Calculated properties

crystal & space group & case & functional & remark & result \\
\hline
CsRbMg3SiAs4 & P2 & - & PBEsol & - & B_0 25 GPa \\
Li2ScAlO4 & I-42m, No. 121 & - & PBEsol & - & E_f -2.8 eV/atom \\
HfPtPd2 & P4/mmm, No. 123 & - & HSE06 & - & lowest zone-center optical phonon frequency (negative if imaginary) 101.4 cm^-1 \\
HfPdAgSi2 & I-4m2, No. 119 & - & r²SCAN & - & electron-phonon resistivity at 300 K 28 micro-ohm cm \\
MgCdGe2As4 & I-4 & +2% uniaxial strain along [100] & r²SCAN & - & lowest zone-center optical phonon frequency (negative if imaginary) 59.21 cm^-1 \\
Mg2GeSe4 & I-42m, No. 121 & - & LDA & - & lowest zone-center optical phonon frequency (negative if imaginary) 61.24 cm^-1; mean clamped-ion dielectric constant 5.847; static refractive index n(0) averaged over directions 2.418; n_e − n_o 0.016 \\
KNa2Au3SbP & R3m, No. 160 & (0001) in-plane biaxial strain of -1.6% & PBEsol & without LO-TO splitting & top zone-centre optical mode 327 cm^-1 \\
Ca2TeH2 & I4/mmm & - & r²SCAN-L & - & hole effective mass (harmonic mean over directions) 0.564 m₀ \\